We ran r²SCAN on Ge6LiSr2 (space group Amm2) and found that its E_form is -0.29 eV atom⁻¹.
When MgIr4Al3 (space group Im-3m) is calculated with GGA-PBEsol, the electrical resistivity of a square nanowire 8 nm wide at 300 K is 15.9 uOhm cm.
We ran HSE on Cu2InO4Sc (space group R-3m) and found that its computed smallest direct gap is 3.11 eV, its ρ_calc is 5.50 g/cm3 and its E_compound − E_competing phases is 3 meV atom⁻¹.
We ran r²SCAN on Li2Pt2Sn (space group P3m1) and found that its atomic volume is 16.9 Å³ per atom.